1. xenotime TmPO4, (100) surface, top layer O, then TmPO2: r²SCAN (remark: 4f levels left out) position of filled surface states above the valence band edge 0.45 eV, energy of the lowest unoccupied surface state below the CBM 0.78 eV, direction-averaged surface stress (tensile positive) 1.6 N/m
2. post-perovskite MgGeO3, lithium incorporated on the magnesium sublattice (Li_Mg): HSE (remark: further charges may be stable) ε(+1/0) − E_v 0.07 eV, E_c − ε(+1/0) 4.66 eV, ε(0/-1) − E_v 0.84 eV, E_c − ε(0/-1) 3.89 eV
3. IrP2 (P21/c), (100) surface, ending in P over Ir: r²SCAN surface formation energy 1.4 J m-2
4. Zr5Sn3N (P63/mcm), (0001) surface, ending in Zr2N over Zr3Sn3: r²SCAN electron work function 2.7 eV
5. Pd2ZrIn (Fm-3m), neutral Zr vacancy, Zr-rich: r²SCAN energy of formation 2.6 eV
6. orthorhombic BaAl4O7 (Pmn2_1), vacancy on the barium sublattice (V_Ba), at the allowed chemical potentials that minimize its formation energy: r2SCAN with HSE06 band edges formation energy with the Fermi level at midgap 2.28 eV
7. orthorhombic La2InBi5 (Cmmm), (010) surface, top layer InBi3, then La: r2SCAN+rVV10 electron work function 4.4 eV
8. rhombohedral BaSrCuSi (R3m): r2SCAN+rVV10 cell volume per atom 33 A^3/atom
9. orthorhombic CaV2O4 (C222_1), (130) surface, top layer CaO, then 2 O: r2SCAN+U magnetization integrated within the sphere around each topmost V atom 1.46 Bohr magnetons
10. hexagonal MoSeS (P-6m2), sulfur-on-molybdenum antisite defect (S_Mo), 1d position, fractional coordinates 1/3, 2/3, 0.5, growth conditions that best promote this defect: r2SCAN+rVV10 with HSE06 band edges formation energy with the Fermi level at midgap 3.68 eV
11. monoclinic Sr3P14 (P2_1/c), carbon incorporated on the phosphorus sublattice (C_P), 4e site (0.25, 0.0, 0.68): r2SCAN with HSE06 band edges ε(+1/0) − E_v 0.67 eV, E_c − ε(+1/0) 1.87 eV, ε(0/-1) − E_v 0.82 eV, E_c − ε(0/-1) 1.72 eV
12. Ca2PtSnO6 (P21/c), La on Ca's site: DD-RSH-CAM (remark: further charges may be stable) ε(+1/0) − E_v 3.06 eV, E_c − ε(+1/0) 0.64 eV
13. monoclinic LaY3O6 (C2), zirconium incorporated on the lanthanum sublattice (Zr_La), Wyckoff 2a (0, 0, 0), at the chemical potential limit that most favors the defect: r2SCAN with HSE06 band edges (remark: further charges may be stable) energy of formation for net charge +1 with the electron chemical potential at the VBM -4.04 eV, energy of formation for net charge -1 with the electron chemical potential at the VBM 5.86 eV
14. Ag2ZnSnS4 (I-4), Al on Zn's site: HSE ε(+1/0) − E_v 1.61 eV, E_c − ε(+1/0) 0.03 eV
15. HfS3 (Cmcm), (130) surface, ending in S over S (out of HfS), Hf (out of HfS), S and S: r2SCAN+rVV10 direction-averaged surface stress (tensile positive) 0.3 N/m
16. columbite-type NiV2O6 (Pbcn), (010) surface, ending in 2 O over 4 O, from the bulk band edges: HSE ionization potential 8.8 eV
17. triclinic Na3MgHP2O8 (P-1), (010) surface, top layer half a plane of NaMg, then 2 O: r²SCAN position of filled surface states above the valence band edge 0.27 eV, direction-averaged surface stress (tensile positive) -0.9 N/m
18. orthorhombic In2Te (Cmcm), (021) surface, top layer Te, then In: r2SCAN+rVV10 direction-averaged surface stress (tensile positive) 0.0 N/m
19. cubic Mg6ZrO8 (Fm-3m), vacancy on the magnesium sublattice (V_Mg): r2SCAN with HSE06 band edges (remark: The perfect crystal gains by a distortion that a defect or a carrier set off in another calculation, so it is probably unstable at 0 K, and these numbers are for the undistorted form) emission linewidth at 300 K for electron capture by the -1 charge state 0.74 eV
20. Lu2O3 (Ia-3), interstitial Lu, in the growth that favours it most: r2SCAN with HSE06 band edges (remark: further charges may be stable) formation energy with the Fermi level at midgap 0.29 eV
21. orthorhombic Ba2MgBi2 (Cmc2_1): r2SCAN+rVV10 with HSE06 band edges p-type pinning energy E_pin(p) − E_VBM -0.11 eV, E_C − E_F at the n-type dopability limit -0.39 eV
22. rocksalt NaH, migration of the hydrogen vacancy, 1+ charge state: RPA+ on HSE06's orbitals hopping barrier ΔE_m for the shortest site-to-site jump (3.39 Å) 0.50 eV
23. Ba4ZrTi3O12 (R-3m): r²SCAN energy above the hull (EAH) 25 meV per atom, atomization energy per atom 6.53 eV atom⁻¹, density 5.74 g/cm^3
24. CaV0.5Zr0.5O3 (Pnma), configurationally random alloy: r2SCAN+U alloy formation energy relative to the end members 27.1 meV per atom, interaction parameter Ω 0.541 eV per shared site, net spin magnetization 0.00 μB/atom, density 4.44 g/cm^3, relative volume deviation from Vegard's law 0.8 %